Computed values

At the HSE06 hybrid DFT level, W$_{2}$Co$_{2}$NiRh (C2) (ε$_{biax}$ = +1.6% in the (001) plane) shows a mean atomic volume of 12.8 Å3/atom.

At the HSE06 hybrid DFT level, Fe$_{3}$Mn$_{2}$PdNi$_{6}$ (Pmm2) (remark: doubtful: the cell isn't fully relaxed) shows a ΔE$_{f}$ of -0.17 eV atom⁻¹.

According to DFT (PBEsol), Ag$_{2}$Zn$_{2}$AlGaSe$_{6}$ (P1) has a Voigt–Reuss–Hill shear modulus of 21.56 GPa, a polycrystalline Young's modulus (Hill) of 57.94 GPa, a Voigt-Reuss-Hill Poisson ratio ν$_{VRH}$ of 0.344, a v$_{L}$ (polycrystal) of 4.100 km/s and a speed of sound (shear waves, polycrystal) of 2.002 km/s.

At the r2SCAN meta-GGA level, Hg$_{3}$BiI$_{3}$ (Pm) (-4.5% [010] uniaxial strain) shows an average lateral strain of 1.955 %.